First-principles data

pristine (0001) facet of α-phase Al2O3, Si atom (bonded to 2 C and 2 N) of intact adsorbed SiMe2(NMe2)2, adsorbed at a surface density of 0.73 × 10¹⁴ per cm² | PBEsol ΔSCF on r2SCAN+rVV10 geometries (remark: not checked against measurements; at best metastable, as a reacted form is lower) | Si 2p3/2 binding energy shift with respect to Si bound to 2 N and 2 C in gas-phase bis(dimethylamino)dimethylsilane: 1.50 eV